formula; space group; case; functional; remark; result
zincite (zinc oxide); -; substitutional Ag impurity at the Zn site, most stable geometry for each charge state; HSEsol; not checked against measurements; "V_rel (q = +1, E_F = VBM) 7.5 Å³; relaxation volume ΔV_rel of the +1 charge state, Fermi energy at the conduction band edge 9.8 Å³; gradient of formation energy against tensile biaxial strain, (001) plane, charge +1, p-type limit (E_F at VBM) -129 meV/%; dE_f/dε for uniaxial stress ∥ [100] (ε > 0 in tension, q = +1, E_F = E_VBM, min. over orientations) -70 meV/%; max ∂E_form/∂ε for [100] uniaxial stress, tension positive, maximum taken over orientations, charge state q = +1, ε_F = VBM -18 meV/%"
wurtzite gallium nitride; -; complex formed by a substitutional Ge impurity at the Ga site and a substitutional Li impurity at the Ga site, most stable geometry for each charge state; HSE06 hybrid DFT; not checked against measurements; "V_rel (q = -1, E_F = VBM) -0.5 Å³; relaxation volume ΔV_rel of the -1 charge state, Fermi energy at the conduction band edge -6.6 Å³; gradient of formation energy against tensile biaxial strain, (001) plane, charge -1, p-type limit (E_F at VBM) 26 meV/%; dE_f/dε for uniaxial stress ∥ [100] (ε > 0 in tension, q = -1, E_F = E_VBM, min. over orientations) 7 meV/%; max ∂E_form/∂ε for [100] uniaxial stress, tension positive, maximum taken over orientations, charge state q = -1, ε_F = VBM 9 meV/%"
theta-aluminum oxide; C2/m; interstitial K atom, most stable configuration on the diffusion path; HSE06 hybrid DFT; not checked against measurements; "V_rel (q = +1, E_F = VBM) 18.9 Å³; relaxation volume ΔV_rel of the +1 charge state, Fermi energy at the conduction band edge 26.2 Å³"